Ca<sub>3</sub>CdO<sub>4</sub> in Pmmm, orthorhombic
functional: DFT (PBEsol)
remark: doubtful
harmonic mean of the directional hole effective masses: 1.036 m0

Hg<sub>2</sub>Be<sub>3</sub>Se<sub>5</sub> in R3m, rhombohedral
functional: DFT (r2SCAN)
harmonic mean of the directional hole effective masses: 0.218 m0

Ga<sub>4</sub>TeSe<sub>3</sub> in Cm, monoclinic, uniaxial strain ∥ [010]: +2.4%, transverse dimensions constant
functional: rev-vdW-DF2
harmonic mean of the directional hole effective masses: 0.140 m0
strain energy: 3.520 meV/atom
applied uniaxial stress (σ > 0 for tension): 1.850 GPa

BaCa3S4 in Cmmm
functional: DFT (r2SCAN)
harmonic mean of the directional hole effective masses: 0.591 m0

Pb<sub>5</sub>S<sub>2</sub>SeTe<sub>2</sub> in I4mm, tetragonal, biaxial ε<sub>∥</sub> = +1.6%, (110) plane
functional: BLYP
harmonic mean of the directional hole effective masses: 0.350 m0

C<sub>4</sub>H<sub>6</sub>O<sub>2</sub> in Fdd2, orthorhombic, at 2 GPa
functional: optPBE-vdW
remark: doubtful
harmonic mean of the directional hole effective masses: 4.044 m0

CsCuC<sub>2</sub> in P4/mmm, tetragonal
functional: DFT (r2SCAN)
remark: doubtful
harmonic mean of the directional hole effective masses: 0.952 m0

HfSnGe<sub>2</sub>O<sub>8</sub> in C2/m, monoclinic
functional: DFT (PBEsol)
harmonic mean of the directional hole effective masses: 1.491 m0
G<sub>Hill</sub>: 109.8 GPa
Young's modulus E in the Hill approximation: 282.4 GPa
Hill-averaged Poisson ratio: 0.286
longitudinal sound velocity v<sub>l</sub> (polycrystalline): 7.103 km/s

CaAlBSnO<sub>6</sub> in R3, rhombohedral
functional: hybrid DFT (HSE06)
remark: doubtful
harmonic mean of the directional hole effective masses: 1.705 m0

C<sub>14</sub>H<sub>12</sub>O<sub>8</sub>S<sub>4</sub> in P-1, triclinic, at 1.5 GPa
functional: r²SCAN+D3(BJ)
harmonic mean of the directional hole effective masses: 1.791 m0

C<sub>4</sub>H<sub>9</sub>PO<sub>4</sub>Te in Pc, monoclinic
functional: r²SCAN+rVV10
harmonic mean of the directional hole effective masses: 1.405 m0

LaY4LuO9 in Cm
functional: SCAN
remark: doubtful
harmonic mean of the directional hole effective masses: 3.574 m0

ZrS<sub>2</sub> in P6<sub>3</sub>mc, hexagonal
functional: SCAN
harmonic mean of the directional hole effective masses: 0.843 m0

Ca<sub>6</sub>W<sub>2</sub>N<sub>6</sub>O in R-3, rhombohedral, at 9 GPa
functional: DFT (r2SCAN)
harmonic mean of the directional hole effective masses: 0.888 m0
median optical excitation energy: 5.550 eV

PbAg<sub>2</sub>GeO<sub>4</sub> in I222, orthorhombic, at 4 GPa
functional: vdW-DF-C09
harmonic mean of the directional hole effective masses: 0.831 m0

HfZrSn<sub>2</sub>O<sub>8</sub> in P422, tetragonal
functional: DFT (PBEsol)
remark: doubtful
harmonic mean of the directional hole effective masses: 1.702 m0

Sr2TaNO3 in Immm
functional: DFT (PBEsol)
harmonic mean of the directional hole effective masses: 0.338 m0

AuNa<sub>2</sub>AsS<sub>4</sub> in Pmn2<sub>1</sub>, orthorhombic
functional: TASK
harmonic mean of the directional hole effective masses: 1.157 m0

LaScAg<sub>2</sub>Cd<sub>2</sub>As<sub>4</sub> in P3m1, trigonal
functional: DFT (PBEsol)
harmonic mean of the directional hole effective masses: 0.103 m0

Sc<sub>2</sub>TiVO<sub>6</sub> in R3, rhombohedral
functional: DFT (PBEsol)
remark: not the ground state; doubtful: the gap is so narrow that the bands may be inverted
harmonic mean of the directional hole effective masses: 2.424 m0

HfPtSSe3 in Pm
functional: r²SCAN+D3(BJ)
harmonic mean of the directional hole effective masses: 0.554 m0
G<sub>Hill</sub>: 23.38 GPa
Young's modulus E in the Hill approximation: 58.38 GPa
Hill-averaged Poisson ratio: 0.249

C<sub>12</sub>H<sub>8</sub>O<sub>4</sub>S<sub>4</sub> in C222<sub>1</sub>, orthorhombic, biaxial ε<sub>∥</sub> = +2.4%, (001) plane
functional: r²SCAN+D3(BJ)-ATM
remark: doubtful
harmonic mean of the directional hole effective masses: 9.164 m0

Pb<sub>2</sub>SiS<sub>4</sub> in Ama2, orthorhombic
functional: DFT (r2SCAN)
harmonic mean of the directional hole effective masses: 0.947 m0

AgCdAlTe3 in Cm, +1.6% biaxial strain in the (001) plane
functional: DFT (r2SCAN)
remark: doubtful
harmonic mean of the directional hole effective masses: 0.270 m0